First-principles data

- hydroxylated α-Al2O3(0001), with 15.3 bridging OH per nm², Al atom (bonded to 3 F, and to O of the surface) of intact adsorbed AlF3, coverage 0.73 per nm²: r2SCAN ΔSCF on r2SCAN+rVV10 geometries (remark: its lab check passed, but had no case like this; its calibration, in a metal, may not carry over) Al 2p3/2 BE (vs. E_vac of the adsorbate-free surface, one-point calibration to experiment) 79.50 eV